Computed values

beta-trisilicon tetranitride ((0001) plane strained biaxially by -1.2%) was studied in MACE-MPA-0+D3(BJ) (machine-learned potential), where its energy relative to the unstrained cell equals 5.172 meV/atom and its mean in-plane stress, positive in tension equals -6.684 GPa.